[r2SCAN] orthorhombic molybdenum carbide (Mo2C) (space group Pbcn), vacancy-mediated gallium diffusion, Mo-site substitution plus Mo vacancy, a < c < b cell convention (remark: not checked against measurements): solute–vacancy binding enthalpy at 0 K (positive when the pair is bound) = 0.56 eV
[HSE06] wurtzite AlN (space group P63mc), C on N's site next to Zn on Al's site, in its lowest form at each charge (remark: the spin is unsure; not checked against measurements): thermodynamic transition level ε(0/-1) relative to the valence band maximum at a hydrostatic volumetric strain of -1.5% = 1.502 eV, thermodynamic transition level ε(0/-1) relative to the valence band maximum at a hydrostatic volumetric strain of +1.5% = 1.482 eV, ε(0/-1) − E_VBM at -2% biaxial (001) strain = 1.618 eV, ε(0/-1) − E_VBM at +2% biaxial (001) strain = 1.350 eV, (0/-1) charge transition level above the VBM at -1% strain under uniaxial stress along [100] = 1.528 eV, (0/-1) charge transition level above the VBM at +1% strain under uniaxial stress along [100] = 1.471 eV
[optB86b-vdW on r²SCAN geometries] cubic nickel silicide (Ni3Si) (space group Pm-3m), magnesium interstitial defect (remark: not checked against measurements; it pushes an atom of Ni off its site): E_sol(Mg) vs. bulk Mg = 3.65 eV
[r²SCAN+rVV10] β-Si3N4(0001) surface terminated with 6.0 NH2 and 6.0 NH per nm², band of the free N-H stretch of weakly hydrogen-bonded NH2 bonded to Si (one mode per cell) at the reacting site before the step N-HfCl2(NH2)* + NH3 → N-HfCl(NH2)2* + HCl (earlier: HfCl4 binds at N-H and loses Cl as HCl, then NH3 replaces the grafted group's Cl with NH2, releasing HCl), lateral cell size 1.5 nm² (remark: such values missed their lab check in r2SCAN+rVV10): ν̃_harm = 3548 1/cm, vibrational wavenumber in the harmonic approximation with hydrogen exchanged for deuterium = 2604 1/cm
[r2SCAN] ferroelectric LiNbO3 (space group R3c), Cd on Nb's site: d_min(Cd–O), q = +3 = 2.12 Å, Cd dopant offset from the lattice site at q = +3 = 0.34 Å, d_min(Cd–O), q = +2 = 2.13 Å, Cd dopant offset from the lattice site at q = +2 = 0.27 Å, d_min(Cd–O), q = +1 = 2.12 Å, Cd dopant offset from the lattice site at q = +1 = 0.27 Å
[rev-vdW-DF2] reaction Co(tmeda)Cl2(g) + 1/2 (CH3)3CNH2(g) → Co(s) + 5/6 tmeda(g) + 1/2 CH3C(CH2)NH2(g) + 7/12 C2H4(g) + 1/3 HCN(g) + 2 HCl(g), tmeda: tetramethylethylenediamine (remark: this method missed its lab check, putting depositions too far uphill): ΔE_el for the reaction = 2.40 eV, free energy of reaction, ΔG_r, at 200 °C and a partial pressure of 1 bar for each gas = 0.08 eV, free energy of reaction, ΔG_r, at 300 °C and a partial pressure of 1 bar for each gas = -0.32 eV, free energy of reaction, ΔG_r, at 400 °C and a partial pressure of 1 bar for each gas = -0.73 eV
[r²SCAN+rVV10] freestanding (111)-oriented nonpolar Pbcn Hf0.5Zr0.5O2 thin film with a thickness of 5 cation layers, indexed using lattice parameters 4.9, 5.7 and 5.2 Å, Hf planes alternating with Zr planes, 2 O-to-NH exchange(s) per 48 Å² on each of the two surfaces (remark: not checked against measurements): parent-crystal ΔE vs. bulk monoclinic (P21/c) = 131.9 meV per cation
[r²SCAN+rVV10] initially bare Nb(110), after adsorbing 1.1 H per nm², 0.92 nm² cell (remark: from a provisional projection): initial-state average ICOHP of the back bonds to Nb left unbroken, for surface Nb that gains 1 added H neighbors = -2.13 eV, mean ICOHP of remaining niobium–niobium back bonds after the modification at surface Nb attached to 1 added H = -2.02 eV
[binary-encounter-Bethe (BEB) theory on G0W0 levels//ωB97X-D3(BJ)] gaseous BMe2(NCO), name: (isocyanato)dimethylborane (remark: not checked against measurements): total electron-impact ionization cross section at 100 eV = 12.4 Å², total electron-impact ionization cross section at 200 eV = 10.1 Å², total electron-impact ionization cross section at 500 eV = 6.02 Å², total electron-impact ionization cross section at 1000 eV = 3.68 Å²
[RPBE//rev-vdW-DF2] the reaction Ru(EtCp)(dmpd)* → Ru(CH3C(CH)CHC(CH2)CH3)(EtCp)* + H* on Ru(10-15) precovered with 1.2 dmpd per nm², 1.69 nm² cell, dmpd: 2,4-dimethylpentadienyl: TS energy vs. gas-phase reactant = 2.08 eV, change in transition-state energy from the clean surface, with both energies relative to the gas = 3.25 eV
[LC-ωPBE-D3(BJ)/SMD//B3LYP-D4] the aqueous reaction Br2 + AlCl2(AsH2)(H2O) → AsH2Br + AlBrCl2(H2O), undissociated molecules at 1 mol/L in pure water, no explicit solvent (remark: checked against only a few measurements): Gibbs free energy of reaction at 25 °C = -247.7 kJ/mol
[r2SCAN] cubic gallium antimonide (GaSb) (space group F-43m), under uniaxial strain perpendicular to (110), in-plane lattice parameters fixed: normal stress σ along the in-plane [001] direction at the highest point of the stress-strain curve (σ > 0 in tension) = 4.09 GPa, in-plane normal stress component orthogonal to [001] at the stress maximum (positive if tensile) = 1.62 GPa, shortest Ga–Sb bond length at peak stress among bonds present in the unstrained crystal = 2.71 Å, largest separation of initially neighbouring gallium and antimony atoms at the highest stress reached = 3.06 Å
[HSE06] 4H-SiC, oxygen interstitial defect adjacent to a scandium dopant on a silicon site, 4H polytype, charge +1, spin 1, on the quasi-cubic site of Si, about C1 symmetry, nucleus: O with 1 C at 1.37 Å, 1 Si at 1.68 Å and 1 Sc at 2.03 Å, part of the defect, 1.37 Å from the atom with the most spin (remark: the ground state is unsure): ¹⁷O HFC principal value A_ii (lowest in magnitude) = 1.90 MHz, ¹⁷O A-tensor eigenvalue of intermediate magnitude = -2.04 MHz, ¹⁷O A-tensor eigenvalue of largest magnitude = -18.3 MHz, core correction A_1c to the ¹⁷O Fermi-contact hyperfine coupling = 5.29 MHz
[r²SCAN+rVV10] GeSe2 in the amorphous state, reaction Ge-Se + H2O → Ge-OH + H-Se of one molecule with one Ge-Se bond, typical-bond average, N = 3 (remark: barely checked against measurements; a learned potential made the glass; probably about 0.2 eV too low, to judge by coupled cluster on molecules; at some sites a higher saddle may lie on the way): TS energy (relative to the isolated molecule and bare glass) = 0.94 eV, barrier to reaction from the molecule's energetically most favourable state beside the bond = 1.35 eV
[ωB97X-D3(BJ)] the gas-phase oxidative addition IrCl3 + SiH2Cl2 → IrH(SiHCl2)Cl3: first reactant's Hirshfeld charge on iridium = 0.28 e, separation between the Si and H atoms of the second reactant's reacting bond = 1.47 Å, Si-H Mayer BO (reacting bond, reactant 2) = 0.94, Hirshfeld partial charge on the Si atom of the second reactant = 0.35 e
[rev-vdW-DF2] clean Ta(110), ordered monolayer of the carboxylic acid C13H23F3O2 (R-COOH → RCOO* + ½ H2, R = 12,12,12-trifluorododecyl), molecular coverage 4.35 nm⁻², 1 per periodic cell (remark: this kind of calculation missed its lab check; a carboxylate has bent over, and binds through its carbon too): z_max(molecules) − z_max(uncoated surface), excluding H atoms = 15.5 Å
[r2SCAN] amorphous ternary oxide containing indium and gallium in a mole ratio of 1 to 5, Ga atom (bonded to 5 O; to 4 O without the defect; 3.93 Å from the defect) at an O vacancy (charge +2; the missing O was bonded to 3 Ga; nearest metals Ga at 1.8 Å, Ga at 1.9 Å, Ga at 3.3 Å, Ga at 3.5 Å and Ga at 3.6 Å) (remark: not checked against measurements; a learned potential made the glass; includes a lasting rearrangement of the glass; without the cell's charged background, about 0.2 eV higher per unit of positive charge; with the core hole its sign may differ): initial-state Ga 1s core-level binding energy shift relative to the Ga average in the defect-free film = 0.48 eV, initial-state Ga 1s core-level shift (CLS) from the same atom's binding energy in the pristine structure = 0.40 eV
[HSE06 on r²SCAN geometries] amorphous ternary oxide containing indium and gallium in a mole ratio of 1 to 1, O atom (bonded to 2 In and 1 Ga at 1.93 to 2.17 Å), undefected host, quenched structure no. 7 (remark: such values missed their lab check; a learned potential made the glass): ¹⁷O quadrupole coupling constant (C_Q) = 6.24 MHz
[B3LYP-D4/C-PCM] the transition state in the aqueous cleavage of the In-O bond of InF2(H2O)-OIn(OH)2(H2O) (a cluster model of In2O3) by OH⁻, 3 further explicit waters, etchant at 1 mol/L, hydrolysis; at this point: In-O breaks: magnitude of the imaginary wavenumber = 67 1/cm
[B3LYP-D4/C-PCM] the third intermediate in the aqueous cleavage of the Si-N bond of Si(NH2)2F-N(SiH3)2 (a cluster model of silicon nitride) by water (helped by NH3), 3 further explicit waters, etchant at 1 mol/L, associative path; at this point: adduct: Si-N bond distance (bond to the leaving group) = 1.765 Å, interatomic distance between Si and O in the new bond = 1.669 Å, angle between the newly bound group and the leaving group at the reaction center = 114 deg
[HSE06 (relaxed in HSE06)] one Cl atom replacing one O atom in a-InGaZnO4 cooled at a rate of 270 K ps⁻¹, O site, original bond lengths 1.84 Å (Ga), 2.05 Å (Zn), 2.14 Å (In), 2.18 Å (Zn) (remark: a learned potential made the glass; not checked against measurements; one site in one model; one of its charges may have a lower form; includes a lasting rearrangement of the glass): charge-state transition level (+1/-1) under the CBM = -0.65 eV
[harmonic transition-state theory on RPBE//rev-vdW-DF2] the reaction SiH4* → SiH3* + H* on Co/Si-terminated CoSi(100) precovered with 13.7 Si per nm², 1.17 nm² cell (remark: the reactant is unbound in this method, so this means little): base-10 logarithm of the forward reaction rate constant in s⁻¹ at 200 °C = 2.4, base-10 logarithm of the forward reaction rate constant in s⁻¹ at 300 °C = 3.9, base-10 logarithm of the forward reaction rate constant in s⁻¹ at 400 °C = 5.0
[HSE06 on r²SCAN geometries] amorphous ternary oxide containing gallium and zinc in a mole ratio of 1 to 5, Zn atom (bonded to 4 O; 2.48 Å from the defect) at interstitial H (charge +1; as a hydroxyl; nearest metals Ga at 2.4 Å, Zn at 2.4 Å, Zn at 2.5 Å, Ga at 2.6 Å and Zn at 2.7 Å) (remark: such values missed their lab check; a learned potential made the glass): ⁶⁷Zn quadrupolar coupling constant C_Q = -21.1 MHz
[ωB97X-D3(BJ)] transition state of the gas-phase protolysis Ir(acac)(cod) + HCOOH → Ir(HCOO)(cod) + Hacac, singlet path; Hacac: acetylacetone (enol), acac: acetylacetonate, cod: 1,5-cyclooctadiene: Ir-O distance (breaking bond) = 2.09 Å, MBO of the breaking Ir–O bond = 0.40, H-O distance (breaking bond) = 1.16 Å, MBO of the breaking H–O bond = 0.60, Ir···O separation in the nascent bond = 2.11 Å, Mayer bond order of the developing iridium–oxygen bond = 0.34